DFT results

Within LC-ωPBE-D3(BJ)/SMD//B3LYP-D4 with no outer waters, the aqueous conversion of [CrF2(OH)3(H2O)]²⁻ (octahedral, quartet) to [CrF2(OH)3]²⁻ (square pyramidal, quartet) (balanced by liquid water) (remark: not checked against measurements) is found to have a standard Gibbs free energy change at 25 °C of 12.7 kJ/mol.
the aqueous conversion of [Y(H2PO4)(H2O)7]²⁺ (square antiprismatic, singlet, ligand bound by 1 phosphoryl O, protonated at phosphoryl O ×2) to [Y(H2PO4)(H2O)6]²⁺ (capped trigonal prismatic, singlet, ligand bound by 1 phosphoryl O, protonated at phosphoryl O ×2) (balanced by liquid water; ligand, in any protonation state: phosphate) was studied in PBE0-D3(BJ)/SMD//B3LYP-D4 with no outer waters (remark: not checked against measurements), where its standard Gibbs free energy change at 25 °C equals -2.5 kJ/mol.
Within ωB97M-V/SMD//B3LYP-D4 with no outer waters, the aqueous conversion of [Cu(CH4N2O)(H2O)5]²⁺ (octahedral, doublet, ligand bound by 1 carbonyl O) to [Cu(CH4N2O)(H2O)4]²⁺ (square pyramidal, doublet, ligand bound by 1 carbonyl O) (balanced by liquid water; ligand, in any protonation state: urea) (remark: not checked against measurements) is found to have a standard Gibbs free energy change at 25 °C of 8.0 kJ/mol.
Within r²SCAN-D4/SMD//B3LYP-D4 with no outer waters, the aqueous conversion of [YF4(H2O)3]⁻ (distorted capped trigonal prismatic, singlet) to [YF4(H2O)]⁻ (trigonal bipyramidal, singlet) (balanced by liquid water) (remark: not checked against measurements) is found to have a standard Gibbs free energy change at 25 °C of -1.9 kJ/mol.
Within ωB97M-V/SMD//B3LYP-D4 with no outer waters, the aqueous conversion of [YF2(OH)(H2O)4] (capped octahedral, singlet) to [YF2(OH)(H2O)2] (trigonal bipyramidal, singlet) (liquid water as the balancing species) (remark: not checked against measurements) is found to have a standard Gibbs free energy change at 25 °C of 8.4 kJ/mol.
the aqueous conversion of [Cu(H2PO4)2(H2O)4] (octahedral, doublet, ligand bound by 2 phosphoryl O, protonated at phosphoryl O ×4) to [Cu(H2PO4)2(H2O)3] (square pyramidal, doublet, ligand bound by 2 phosphoryl O, protonated at phosphoryl O ×4) (balanced by liquid water; ligand, in any protonation state: phosphate) was studied in LC-ωPBE-D3(BJ)/SMD//B3LYP-D4 with no outer waters (remark: not checked against measurements), where its standard Gibbs free energy change at 25 °C equals -8.4 kJ/mol.
the aqueous conversion of [Sr(H2O)9]²⁺ (tricapped trigonal prismatic, singlet) to [Sr(H2O)8]²⁺ (square antiprismatic, singlet) (liquid water as the balancing species) was studied in PBE0-D3(BJ)/SMD//B3LYP-D4 with no outer waters (remark: not checked against measurements), where its standard Gibbs free energy change at 25 °C equals -2.7 kJ/mol.
Within r²SCAN-D4/SMD//B3LYP-D4 with no outer waters, the aqueous conversion of [VO2(H2O)4]⁺ (distorted octahedral, singlet) to [VO(OH)2(H2O)]⁺ (tetrahedral, singlet) (liquid water as the balancing species) (remark: not checked against measurements) is found to have a standard Gibbs free energy change at 25 °C of 15.1 kJ/mol.